At the DFT (LDA) level, monostrontium ruthenate [#74] shows a magnetic moment of 0.3 μB/atom. Experiment gives SrRuO3 (orthorhombic) a saturation moment per atom of 0.28 μB (low temperature). At the DFT (LDA) level, Heusler Co2FeGe shows a magnetic moment of 1.3 μB/atom. Measurements on it find a saturation moment per atom of 1.48 μB (Heusler).